First-principles data

Task: estimate the HSE result for a Te dopant on a Mo site (site 2 of 2) in monoclinic Mo$_2$Zn$_3$O$_9$ in P2$_1$/m, no. 11 (1 in 4).
Answer: calculated widest gap near the Fermi level 3.807 eV and calculated gap between filled and empty levels 3.807 eV

Task: estimate the r²SCAN result for the (10-10) surface of ScPdP in P-62m (22.6 Å film).
Answer: calculated band gap 0.00 eV

Q: What does v2-sregTM give for a (010) slab of copper molybdate-III (14.5 Å film) (remark: not the ground state)?
A: The net moment is 0.17 μB/atom.

Q: What does HSE give for the neutral N interstitial in orthorhombic InCa$_5$Si$_2$ in Fmmm, no. 69 (32-atom cell)?
A: The density of states within about 0.4 eV of the Fermi level is 0.421 states/eV per atom.

Q: What does PET-OMat-S (machine-learned potential) give for MoPt8 in I4/mmm (remark: without LO-TO splitting)?
A: The top optical phonon is 177 cm-1.

Q: What does r²SCAN give for PuCu2Si2 in I4/mmm (remark: not the ground state)?
A: The net moment is 1.01 μB/atom.

Q: What does r²SCAN give for a (100) slab of tetragonal rubidium tetrachlorochromate(II) (Rb$_2$CrCl$_4$) in I4/mmm, no. 139 (7.4 Å film)?
A: The mean distance to the nearest neighbour is 2.673 Å, the distance between the film's outermost nuclei is 5.494 Å and the shortest distance between two atoms is 2.383 Å.

Q: What does r²SCAN give for a (0001) slab of hexagonal CrBa$_3$N$_3$ in P6$_3$/m, no. 176 (13.5 Å film)?
A: The mean distance to the nearest neighbour is 2.159 Å, the distance between the film's outermost nuclei is 10.90 Å and the shortest distance between two atoms is 1.710 Å.

Task: estimate the r²SCAN result for a (110) slab of monoclinic Nb$_2$Ba$_2$O$_7$ in C2/m, no. 12 (6.2 Å film).
Answer: surface energy 0.50 J/m2

Task: estimate the optPBE-vdW result for a Ge dopant on an O site (site 1 of 3) in α-molybdenum trioxide (4.17% Ge) (remark: doubtful).
Answer: net spin moment of the cell 0.154 μB and largest spin moment on one atom 0.046 μB

Task: estimate the HSE result for neutral Pt on the Ni site (site 5 of 6) in triclinic Ni$_6$Pt$_5$ in P1, no. 1 (33-atom cell, Ni-rich) (remark: doubtful: it includes the strain energy of another functional's geometry).
Answer: defect formation energy 0.89 eV

Q: What does r²SCAN give for Hf substituting for Sc (6-fold site) in Sc2CoSiGe in C2/m (1 in 12)?
A: The density of states within about 0.4 eV of the Fermi level is 0.594 states/eV per atom.